DFT results

- diamond (carbon), point defect Y_C, charge +2, spin 3/2, about C3v symmetry, nucleus: C with 4 C at 1.52 to 1.54 Å, 3.62 Å from the atom with the most spin, mean of 3 alike: DD-PBE0 on HSE06 geometries (remark: the ground state is unsure) ¹³C isotropic hyperfine parameter a_iso 4.03 MHz, ¹³C anisotropic hyperfine parameter b (A∥ = a + 2b) 0.75 MHz, local spin population from Voronoi analysis 0.015 electrons
- 4H-silicon carbide, (Ga_Si + Cl_C) complex, 4H polytype, charge -1, spin 1/2, on the hexagonal site of C and the hexagonal site of Si, about C1 symmetry, nucleus: C with 4 Si at 1.83 to 1.89 Å, 1.83 Å from the atom with the most spin: PBEsol on HSE06 geometries ¹³C isotropic hyperfine parameter a_iso 17.6 MHz, ¹³C anisotropic hyperfine parameter b (A∥ = a + 2b) 2.43 MHz, local spin population from Voronoi analysis 0.030 electrons